Simulation summary

r2SCAN+D3(BJ) run on SnTiS₄ (#156), biaxially strained by -3% in the (0001) plane finished: (0001) out-of-plane strain = 1.625 %